{"compound": "InGa2Te2Se", "space_group": "Cm", "method": "PET-OMat-S+D3(BJ) (machine-learned potential)", "modulus of rigidity (Hill average) [GPa]": 12.24, "Young's modulus E in the Hill approximation [GPa]": 31.12, "Poisson's ratio (Hill)": 0.272}
{"compound": "Sc5Cu4Al", "space_group": "P4/mmm", "method": "r²SCAN", "average volume per atom [Å³ per atom]": 17.5}